First-principles data

We ran HSE06-D3(BJ)//r²SCAN+rVV10 on the ligand transfer O* + COF2 → O-COF* + F*, which hands F to a top Al atom (originally bonded to 3 O) on pristine α-Al2O3(0001) (cell area 1.37 nm²) (remark: not checked against measurements; a barrierless path may exist; a higher saddle may lie on the way; the saddle covers only a later part of the step; the saddle covers only part of the step) and found that its Ea,rev is 1.29 eV.
When anatase TiO2 (I41/amd) with Cl at 3.12% of the O positions and a dopant density of 1.8 × 10²¹ /cm³ (dopants neutral and periodically arranged, cell fixed at undoped r2SCAN, Wyckoff site symmetry m, no SOC) is calculated with TASK on r²SCAN geometries (remark: not checked against measurements), the rigid-band EF − E_CBM of the pure host at equal electron concentration is 0.431 eV and the Fermi-level DOS of the undoped crystal in the rigid-band approximation (RBA) at the same electron density n is 8.7e+21 per eV per cm³.
When HCHO* dissociation to HCO* + H* on O/Ru(0001) with 11.8 O atoms/nm² (A = 1.02 nm²) is calculated with RPBE//rev-vdW-DF2 (remark: the barrier may be too high, as the path starts above the reactants' lowest state; any barrier to entering the layer is left out), the transition-state energy referenced to the vapor-phase reactant is 1.09 eV.
We ran DD-r²SCAN on the C_Si–Na_i pair in α-quartz silicon dioxide (ground-state configuration in each charge state) (remark: not checked against measurements) and found that its trap level Et − Ev (+1/0) is 7.42 eV, its pressure dependence of the (+1/0) level above EV, d(ET − EV)/dP is 190 meV/GPa and its pressure derivative of the (+1/0) level depth below the conduction-band minimum is -61 meV/GPa.
When rhenium (Re) in P63/mmc, #194 is calculated with PBEsol on rescaled r²SCAN geometries (remark: not checked against measurements), the bulk Sharvin conductance per unit area in the [11-20] direction at 300 K is 1.16 ×10¹⁵ S/m².
We ran transition-state theory on r²SCAN+rVV10 on a single Zn adatom at a close-packed step of Mo(110) (remark: this method missed its lab check on barriers; the slab's magnetism may be an artefact) and found that its terrace hopping rate per path at 25 °C is 6e+07 s⁻¹, its terrace hopping rate per path at 100 °C is 4.8e+08 s⁻¹, its terrace hopping rate per path at 250 °C is 5.1e+09 s⁻¹ and its terrace hopping rate per path at 400 °C is 1.9e+10 s⁻¹.
When an O atom (bonded to 4 Zn at 1.94 to 2.04 Å) in indium zinc oxide (amorphous, 1 In per 2 Zn) (defect-free quenched configuration #7) is calculated with LAK on r²SCAN geometries (remark: such values missed their lab check; a learned potential made the glass; the sign means little, as η is near 1), the ¹⁷O quadrupole coupling C_Q (eQV_zz/h) is 1.25 MHz.
When polar orthorhombic HfO2 (Pca2₁) with C on 3.12% of anion sites, charge-compensated by vacancies on 3.12% of O sites (zero stress, Hf32C2O60 supercell, homogeneous polarization switching via the tetragonal phase) is calculated with r²SCAN+rVV10 (remark: not checked against measurements; the tetragonal structure is distorted; the reversed state isn't stable), the energy barrier to the tetragonal phase is 71.2 meV per formula unit.
When H_i close to the Ge(111)–GeO2 boundary (2.2 Å from interface 1 in a-GeO2, bonded to 1 O for q = +1 and to 1 O for q = -1) is calculated with r2SCAN meta-GGA (remark: one site in one model; the H stays a proton, with its electrons on the stack's own atoms; the same calculation in HSE06 missed its lab check), the effective U for charge state 0 is -0.22 eV.
When a Ga atom (bonded to 3 C, and to O of the surface) of intact adsorbed GaMe3 on AlN(10-10), with one OH on each top Al and one H on each top N (coverage 1.08 per nm²) is calculated with r²SCAN ΔSCF on r²SCAN+rVV10 geometries (remark: its lab check passed, but had no case like this; the surface is metastable, as it has a lower form; its calibration, in a metal, may not carry over), the binding energy Eb of the gallium 2p3/2 level with respect to the vacuum level of the surface without adsorbates (calibrated to one measured line) is 1121.02 eV.
We ran rev-vdW-DF2//r²SCAN+rVV10 on the removal of one surface atom as SiBr3(g) on initially bare Si0.5Ge0.5(100), with buckled dimers (p(2×2)), after adsorbing 9.8 Br per nm² (1.23 nm² cell) (remark: not checked against measurements; a rebuilt layer, which a real surface needn't reach; an upper bound; one random arrangement of the alloy) and found that its ΔE_removal at the most favorable site found, with any ligands drawn from the surface is 2.49 eV.
When perovskite SrZrO3 with 1 substitutional W_Zr and 1 V_Sr in 8 formula units (most stable configuration found, fully relaxed, P1 symmetry, pseudocubic a ≤ b ≤ c) is calculated with DFT-LDA (remark: the same calculation in r2SCAN+rVV10 missed its lab check; the cell is polar, so this may be a frozen ferroelectric's response), the soft phonon frequency for polarization along a is 83 1/cm, the soft-mode frequency along the b axis is 104 1/cm, the soft-mode frequency along the c axis is 212 1/cm, the soft-mode fraction of the ionic dielectric constant along a is 0.11, the ratio of the soft-mode dielectric strength to the ionic permittivity along b is 0.13 and the soft-mode fraction of the ionic dielectric constant along c is 0.16.
When an In atom (neighbours O at 2.07, 2.19, 2.21, 2.24 and 2.31 Å; H at 1.80 Å; nearest metal Ga at 3.07 Å; 1.8 Å from the defect) at interstitial H (charge -1; as H on metal; nearest metals In at 1.8 Å, In at 1.9 Å, In at 2.9 Å, In at 3.2 Å and In at 3.3 Å) in amorphous In-Ga oxide (In:Ga = 3:1) is calculated with r²SCAN ΔSCF (remark: not checked against measurements; a learned potential made the glass; usually not the lowest form at this charge; without the cell's charged background, about 0.2 eV higher per unit of positive charge), the core-electron binding energy shift ΔCEBE of In 3d from the In mean in the defect-free film is -0.41 eV.
We ran HSE06 hybrid DFT on the Mg_B–N_B pair in hexagonal boron nitride (at the measured lattice, charge +2, spin 1/2, about C1 symmetry, nucleus: B with 3 N at 1.43 to 1.46 Å, 1.43 Å from the atom with the most spin) and found that its e²qQ/h for ¹¹B is 3.66 MHz, its ηQ is 0.13, its N↑ − N↓ in the atom's Voronoi cell is 0.007 electrons, its l = 0 projected spin population in the atom's PAW sphere is -0.003 electrons and its p-orbital spin population in the atom's PAW sphere is -0.001 electrons.
We ran LAK ΔSCF on r²SCAN geometries on a Ti atom (bonded to 2 O at 2.01 to 2.12 Å, 3 N at 2.07 to 2.16 Å and 1 Al at 2.88 Å; bonded to the added Al; in the electrode's outer plane that the polarization points towards) at Al on Zr's site (2.8 Å into the orthorhombic Hf0.5Zr0.5O2 from the electrode's outer plane that the polarization points towards) in a stack of orthorhombic-phase Hf0.5Zr0.5O2 with TiN(111) top and bottom electrodes (remark: atoms' shifts narrowly missed their lab check; one small model of the interface; the stack's own moments are left out) and found that its Ti 2p3/2 BE (vs. EF, calibrated to one measured line) is 454.87 eV and its Ti 2p core-level shift relative to the mean binding energy inside the defect-free electrode is -0.12 eV.
We ran r2SCAN meta-GGA on monoclinic (P21/c) Hf0.5Zr0.5O2 with Y on 6.25% of the cation sites and W on 3.12% of the cation sites (stress-free, one quasi-random Zr15Hf14Y2WO64 cell) (remark: not checked against measurements) and found that its E − E_Pca2_1 is -46.7 meV per formula unit.
When Ir(MeCp) adsorbed on Ir(100) is calculated with rev-vdW-DF2, the Bader charge on the adsorbate (net) is 0.30 e, the ΔΦ upon adsorption (1 adsorbate per 1.19 nm²) is -1.24 eV and the maximum harmonic vibrational wavenumber of the adsorbate is 3157 1/cm.
We ran LAK on r²SCAN geometries on an O atom (bonded to 3 Ga and 1 Zn at 1.88 to 2.14 Å) in amorphous Ga-Zn oxide (Ga:Zn = 2:1) (defect-free, quenched sample 4) (remark: such values missed their lab check; a learned potential made the glass) and found that its ¹⁷O quadrupole coupling C_Q (eQV_zz/h) is 2.45 MHz.
When an O atom (neighbours Ga at 1.85 Å (which has 4 O), In at 2.11 Å (5 O), In at 2.13 Å (5 O); 2.42 Å from the defect) at an O vacancy (charge +2; the missing O was bonded to 1 In, 1 Ga and 2 Zn; nearest metals Ga at 2.2 Å, In at 2.4 Å, Zn at 2.7 Å, Zn at 2.9 Å and Ga at 3.3 Å) in a-InGaZnO4 (cooling rate 270 K/ps) (broadening = 1 eV, energy calibrated to expt. ZnO peak) is calculated with r²SCAN with half a core hole (remark: not checked against measurements; a learned potential made the glass), the O K-edge XAS peak cross-section (1st of 3 peaks) is 0.93 Mb, the σ_abs at O K-edge peak 2 of 3 is 1.07 Mb and the σ_abs at the 3rd of 3 O K-edge peaks is 0.40 Mb.
When a Ga atom (in C4H10GaO; bonded to O and C, and to 2 O of the surface) of the adsorbed product of the step O-GaEt2* + N2O → O-GaEt(OEt)* + N2 (earlier: GaEt3 binds at O-H and loses Et as C2H6) on hydroxyl-covered β-Ga2O3(010) slab with 5.8 terminal and 5.8 bridging OH per nm² of surface (θ = 0.73 nm⁻²) is calculated with HSE06 ΔSCF on r²SCAN+rVV10 geometries (remark: its lab check passed, but had no case like this; the product may have lower forms), the ΔBE(Ga 2p3/2) vs. the substrate peak is 0.37 eV.
We ran optB88-vdW on rev-vdW-DF2 geometries on an ordered monolayer of the phosphonic acid C18H39O3P (R-PO(OH)2 → RPO3* + H2, R = octadecyl) on bare Al(111) (3.63 molecules per nm², 1 per cell) (remark: not checked against measurements; a thicker slab binds a little more weakly) and found that its per-molecule reaction energy ΔEr (from the uncoated surface and gaseous reactant, ΔEr < 0 favorable) is -5.44 eV.
When Rh_i in β-silicon nitride (charge -2, spin 1/2, about C3h symmetry, nucleus: N with 3 Si at 1.73 to 1.74 Å, 5.43 Å from the atom with the most spin, mean of 6 alike) is calculated with HSE06 hybrid DFT (remark: this charge is never the stable one), the ¹⁴N isotropic hyperfine coupling constant is 1.57 MHz, the dipolar hyperfine coupling T of ¹⁴N (A∥ = A_iso + 2T) is 0.08 MHz, the ¹⁴N nuclear quadrupole coupling constant is -2.45 MHz, the ηQ is 0.08 and the N↑ − N↓ in the atom's Voronoi cell is 0.002 electrons.
We ran r²SCAN on HSE06 geometries on Ag on Hf's site in monoclinic HfO2 in P21/c (charge -2, spin 1/2, about C1 symmetry, nucleus: O with 2 Hf at 1.97 to 2.07 Å and 1 Ag at 2.07 Å, 2.07 Å from the atom with the most spin) and found that its ¹⁷O CQ is -2.91 MHz and its N↑ − N↓ in the atom's Voronoi cell is 0.111 electrons.
We ran DFT (PBEsol) on the band of the symmetric Ge-Si stretch of Si bonded to two Cl and two Ge (mixed with the symmetric Si-Cl stretch of Cl bonded to Si; one mode per cell) at the reacting site after the step SiCl2(g) → SiCl2* (at the two atoms of one dimer (bare Ge and bare Ge)) on otherwise H-covered Si(001)-2×1 (2.4 nm² cell) (remark: the product may have lower forms; less sure, as it couples to atoms that were held) and found that its ω_harm is 291 1/cm.